First-principles data

We ran r2SCAN on K2MgPbTe4 (I-42m) and found that its lowest optical phonon at the zone centre (negative if imaginary) is 43.41 cm⁻¹.

When Ge3SnS2Se2 (Cmmm) is calculated with PET-MAD-S 1.6 (machine-learned potential), the lowest optical phonon at the zone centre (negative if imaginary) is -162.0 cm⁻¹.

We ran PBEsol on TiVWSi6 (Fmm2) and found that its lowest optical phonon at the zone centre (negative if imaginary) is 132.3 cm⁻¹, its electron-phonon coupling constant λ is 0.278 and its electrons' mean free path at 300 K is 9.195 nm.

When CsOsF6 (R-3m) is calculated with MACE-MPA-0 (machine-learned potential), the lowest optical phonon at the zone centre (negative if imaginary) is 33.79 cm⁻¹.

When Cd3HgS3Se (P3m1) is calculated with PET-OMAD-S+D3(BJ) (machine-learned potential), the lowest optical phonon at the zone centre (negative if imaginary) is 21.94 cm⁻¹, the mean lattice thermal conductivity at 300 K is 1.802 W/(m K), the lattice thermal conductivity across the c axis at 300 K is 2.155 W/(m K), the lattice thermal conductivity along the c axis at 300 K is 1.096 W/(m K) and the mean lattice thermal conductivity at 300 K with a single isotope of each element is 1.829 W/(m K).

We ran HSE06 on CsAg2Cl2I (P2_1/m) and found that its lowest optical phonon at the zone centre (negative if imaginary) is 20.22 cm⁻¹.

When WHfS4 (P-6m2) is calculated with HSE06+D3(BJ), the lowest optical phonon at the zone centre (negative if imaginary) is 26.86 cm⁻¹.

When HfScTa4 (F-43m) is calculated with HSE06, the lowest optical phonon at the zone centre (negative if imaginary) is -98.58 cm⁻¹.